DFT results

When an O atom (bonded to 3 In; 3.77 Å from the defect) at interstitial H (charge +1; as a hydroxyl; nearest metals In at 2.4 Å, Zn at 2.5 Å, Zn at 2.6 Å, In at 2.6 Å and Ga at 2.7 Å) in am-InGaZnO4 is calculated with LAK on r2SCAN geometries (remark: such values missed their lab check; a learned potential made the glass; the sign means little, as η is near 1), the NQCC C_Q for ¹⁷O is -4.06 MHz.